We ran optB86b-vdW on r²SCAN geometries on vacancy-assisted Au migration in Ti2N (P4_2/mnm) (on Ti's site, paired with a vacancy of Ti) (remark: not checked against measurements; activation energies built on it missed their lab check) and found that its energy barrier for migration parallel to [001] is 2.36 eV, its upper bound on the barrier to 3D long-range migration, Em is 2.68 eV and its E_saddle,max (solute hops) − E_min (solute–vacancy pair) is 0.92 eV.
When diffusion of the Si vacancy along the coincidence interface of Pnma NiSi(010) with two sheets of graphene (matched at 4:21 surface cells, rotated by 12.6°, graphene strained by 2.4% and 1%) is calculated with r²SCAN+rVV10 (remark: the same calculation in r2SCAN missed its lab check; an idealized interface), the barrier height for diffusive migration along [100] is 1.16 eV, the barrier height for diffusive migration along [00-1] is 1.16 eV, the migration barrier along the easiest direction, referenced to bulk is 0.19 eV and the migration barrier in the easiest direction minus the bulk's, plus the segregation energy is -0.93 eV.
When B migration by the interstitial mechanism in monoclinic HfO2 (P21/c) (path: the lowest for long-range travel along one line, charge +3) is calculated with r2SCAN (remark: not checked against measurements), the migration barrier is 0.55 eV.
We ran PBEsol on Li migration by the interstitial mechanism in C (Fd-3m) (path: the lowest for long-range travel, charge +1) and found that its migration barrier is 1.88 eV.
We ran HSE06 on Ga-vacancy-assisted migration of Ga-site Ge in GaAs (path: the lowest for long-range travel, charge -2) and found that its migration barrier is 2.33 eV.
We ran PBEsol on C diffusing interstitially in CuAu-type InGaAs2 (an ordered alloy, path: the lowest for long-range travel within one plane, charge +2) (remark: not checked against measurements) and found that its migration barrier is 1.01 eV.
We ran RPBE on H diffusing interstitially in body-centered cubic Ta (path: the lowest for long-range travel) and found that its migration barrier is 0.18 eV.
When vacancy-assisted Si migration in Cu (Fm-3m) (on Cu's site, paired with a vacancy of Cu) is calculated with RPBE on r²SCAN geometries (remark: not checked against measurements), the 3D migration barrier is 0.64 eV, the E_saddle,max (solute hops) − E_min (solute–vacancy pair) is 0.64 eV and the solute–vacancy binding energy (positive = attractive) is 0.11 eV.
We ran r2SCAN on Si diffusing interstitially in Nb2N (P-31m) (remark: not checked against measurements; a lower, disordered structure isn't counted) and found that its Em in the (001) plane is 2.37 eV, its 3D migration barrier is 3.05 eV, its formation energy of the highest transition state for Si migration, referenced to bulk Si is 5.59 eV, its energy cost of the true interstitial over the most stable form, where it replaces a host atom on its site is 0.50 eV and its activation energy for migration as a true interstitial, with no stop on a host atom's site is 1.87 eV.
We ran r2SCAN on Li diffusing interstitially in Ti5Si3 (P6_3/mcm) (remark: not checked against measurements) and found that its energy barrier for migration parallel to [001] is 0.20 eV, its 3D migration barrier is 2.21 eV and its formation energy of the highest transition state for Li migration, referenced to bulk Li is 2.18 eV.
We ran PBEsol on r²SCAN geometries on Ti migration by the vacancy mechanism in Ti (P63/mmc) (self-diffusion) (remark: not checked against measurements) and found that its 3D migration barrier is 0.55 eV.
We ran RPBE on Rh-vacancy-assisted migration of Rh-site Ag in Rh (path: the lowest for long-range travel) and found that its migration barrier is 1.75 eV.
We ran HSE06 on r²SCAN geometries on W migration by the interstitial mechanism in Ta4N3 (I4/mmm) (an ordered alloy) (remark: not checked against measurements; a hybrid on so coarse a k-mesh is unreliable in a metal) and found that its Em in the (001) plane is 2.58 eV.
We ran r2SCAN on the Ru_i defect in Ru2Al3 (I4/mmm) (remark: this method missed its lab check on diffusion in compounds; a lower path may exist; uses lower magnetic states in which it wasn't relaxed) and found that its activation energy for migration within the ab plane is 0.26 eV, its Q⊥c (formation plus migration), stoichiometric crystal at 300 °C is 6.65 eV, its migration barrier along c is 0.37 eV and its c-axis diffusion activation energy Q, E_f + Em, stoichiometric composition at 300 °C is 6.76 eV.
When the V_Al defect in Al3Sc (Pm-3m) is calculated with r2SCAN (remark: this method missed its lab check on diffusion in compounds), the migration barrier is 1.05 eV and the diffusion activation energy Q, E_f + Em, stoichiometric composition at 300 °C is 2.32 eV.
We ran PBEsol on Cu diffusing interstitially in ZnO (path: the lowest for long-range travel within one plane, charge +1) (remark: not checked against measurements) and found that its migration barrier is 0.44 eV.